{"formula": "Nb5AlSn2", "sg": "I4/mcm", "case": "(101) surface, ending in Nb over Sn", "xc": "DFT (r2SCAN)", "outer atoms move out from slab middle (Nb) [Å]": -0.46}
{"formula": "(011)-oriented lutetium pyrosilicate surface", "sg": "P2_1/c", "case": "O termination above Lu, O and O, from the bulk band edges", "xc": "hybrid DFT (HSE06)", "ionization energy [eV]": 7.53}
{"formula": "(CrxNb1−x)2B3 (x = 0.75)", "sg": "Cmcm", "case": "random substitutional alloy", "xc": "DFT (r2SCAN)", "energy of formation [eV/atom]": -0.43}
{"formula": "copper scandium tungsten oxide (CuScW2O8)", "sg": "P-1", "case": "(1-11) slab, O termination above O and O, from the bulk band edges", "xc": "hybrid DFT (HSE06)", "electron affinity [eV]": 4.49}
{"formula": "(10-10)-oriented intermetallic Sr6Pd2Au surface", "sg": "P-31m", "case": "Sr2Pd termination above Sr2Pd and, on the other side, Sr2Au termination above Sr2Pd", "xc": "DFT (r2SCAN)", "mean surface energy [J/m²]": 0.58, "mean tensile surface stress averaged over directions [N/m]": 0.1}
{"formula": "(101)-oriented intermetallic YMn4Al8 surface", "sg": "I4/mmm", "case": "Al termination above Al and Mn2Al2", "xc": "DFT (r2SCAN)", "work function [eV]": 4.42}
{"formula": "nickel rhodium sulfide (Ni2RhS4)", "sg": "Imma", "case": "(011) slab, half a layer of Ni2Rh termination above 4 S", "xc": "DFT (r2SCAN)", "surface energy [J/m2]": 1.05}
{"formula": "(110)-oriented FePdTeO6 surface", "sg": "P4_2nm", "case": "half a layer of O termination above 3 O, from the bulk band edges", "xc": "DFT (r2SCAN)", "electron affinity [eV]": 7.05}
{"formula": "(AgxCu1−x)2ZnSnS4 (x = 0.3665)", "sg": "I-42m", "case": "random substitutional alloy", "xc": "hybrid DFT (HSE06)", "computed band gap [eV]": 1.12}
{"formula": "indium gallium aluminum antimonide (InGaAlSb3)", "sg": "Imm2", "case": "O atom occupying a Sb lattice site, 2b position, fractional coordinates 0, 0.5, 0.59, optimal growth conditions for forming the defect", "xc": "r2SCAN+rVV10 with HSE06 band edges", "remark": "further charges may be stable", "formation energy with Fermi level at valence band top (charge +1) [eV]": 2.94, "formation energy with Fermi level at valence band top (charge -1) [eV]": 3.09, "formation energy with Fermi level at valence band top (charge -2) [eV]": 4.28, "formation energy with Fermi level at valence band top (charge -3) [eV]": 5.60}
{"formula": "(10-14)-oriented GeSbTe3 surface", "sg": "R-3", "case": "Te termination above Te, Sb and Ge, from the bulk band edges", "xc": "r2SCAN+rVV10", "electron affinity [eV]": 4.45}
{"formula": "(10-1)-oriented lanthanum oxyorthosilicate surface", "sg": "C2/c", "case": "half a layer of O termination above O, from the bulk band edges", "xc": "hybrid DFT (HSE06)", "electron affinity [eV]": 0.56}
{"formula": "(101)-oriented zirconium germanate surface", "sg": "I4_1/a", "case": "ZrO termination above O", "xc": "DFT (r2SCAN)", "surface energy [J/m2]": 1.71}
{"formula": "NaZnP", "sg": "P4/nmm", "case": "Zn on P's site, in the growth that favours it most", "xc": "r2SCAN with HSE06 band edges", "formation energy with Fermi level at valence band top (charge +3) [eV]": 1.67, "formation energy with Fermi level at valence band top (charge +2) [eV]": 1.49, "formation energy with Fermi level at valence band top (charge +1) [eV]": 1.54, "formation energy with Fermi level at valence band top (charge 0) [eV]": 2.09, "formation energy with Fermi level at valence band top (charge -1) [eV]": 3.11, "formation energy with Fermi level at valence band top (charge -2) [eV]": 4.37}
{"formula": "intermetallic Y2Au2Pb", "sg": "P4_2/mnm", "case": "neutral Au vacancy, Au-rich regime", "xc": "DFT (r2SCAN)", "unrelaxed formation energy [eV]": 1.79}
{"formula": "(100)-oriented chromium tetrafluoride surface", "sg": "C2/c", "case": "F termination above F and CrF", "xc": "r2SCAN+U+rVV10", "moment within spheres of topmost atoms (Cr) [μB]": 1.55}
{"formula": "Cu2ZnSi0.625Sn0.375S4", "sg": "Pmn2_1", "case": "random substitutional alloy", "xc": "DFT (r2SCAN)", "mean nearest neighbour distances (Si–S) [Å]": 2.16, "mean nearest neighbour distances (Sn–S) [Å]": 2.41}
{"formula": "CoFeO(PO4)", "sg": "Pnma", "case": "(001) slab, 2 O termination above Fe", "xc": "r2SCAN+U", "surface energy [J/m2]": 0.79}
{"formula": "β-hafnium oxide phosphate", "case": "neutral Hf vacancy, Hf-rich regime", "xc": "DFT (r2SCAN)", "unrelaxed formation energy [eV]": 20.30, "change of net moment [μB]": 2}
{"formula": "barium aluminum oxide (BaAl4O7)", "sg": "Pmn2_1", "case": "Co atom occupying an Al lattice site, site 4b, x/a = 0.25, y/b = 0.18, z/c = 0.47", "xc": "r2SCAN with HSE06 band edges", "unpaired electrons (charge +1)": 5, "unpaired electrons (charge 0)": 4, "unpaired electrons (charge -1)": 3, "unpaired electrons (charge -2)": 2}
{"formula": "(110)-oriented intermetallic Zr3Ga2 surface", "sg": "P4/mbm", "case": "half a layer of Ga termination above Zr2Ga2", "xc": "DFT (r2SCAN)", "work function [eV]": 4.27}
{"formula": "La2RhAl4Ge2", "sg": "I4/mmm", "case": "(001) surface, ending in La over Ge", "xc": "DFT (r2SCAN)", "work function [eV]": 2.16}
{"formula": "Cu2ZnGe0.625Sn0.375S4", "sg": "I-42m", "case": "random substitutional alloy", "xc": "DFT (r2SCAN)", "energy of formation [eV/atom]": -0.56}
{"formula": "low-temperature La2WO6", "case": "Co atom occupying a W lattice site, 4a site at (0.05, 0.73, 0.82)", "xc": "r2SCAN with HSE06 band edges", "remark": "further charges may be stable", "transition level above valence band (+2/0) [eV]": 0.97, "transition level below conduction band (+2/0) [eV]": 3.78, "transition level above valence band (0/-1) [eV]": 1.26, "transition level below conduction band (0/-1) [eV]": 3.48, "transition level above valence band (-1/-2) [eV]": 1.98, "transition level below conduction band (-1/-2) [eV]": 2.77}